DFT results

r2SCAN+rVV10 with independent particles and HSE06's gap, where absorption reaches 1 per μm run on Br9 Cs3 Sb2 in P-3m1 finished: optical absorption edge taken at α = 1 μm⁻¹ = 2.42 eV
r2SCAN+rVV10 run on RbHgScSe3 in Cmcm finished: ρ = 5.71 g/cm³, ΔE vs. competing phases = 37 meV per atom, E_coh = 3.61 eV atom⁻¹